1. PbSiGe2 (space group R3m): DFT (LDA) (remark: doubtful: it includes the strain energy of another functional's geometry) energy relative to the P-4m2 ordering 17.88 meV per atom
2. rhombohedral ordered In0.5Sc0.5N (space group R3m, No. 160): PW91 (remark: doubtful: it includes the strain energy of another functional's geometry) energy relative to the P-4m2 ordering -2.450 meV per atom
3. rhombohedral ordered Al0.5Ga0.5P (space group R3m, No. 160): revPBE (remark: doubtful: it includes the strain energy of another functional's geometry) energy relative to the P-4m2 ordering -0.659 meV per atom
4. cubic ordered In0.5Ga0.5Sb (space group F-43m, No. 216): DFT-HSE06 (remark: doubtful: it includes the strain energy of another functional's geometry) energy relative to the P-4m2 ordering 7.124 meV per atom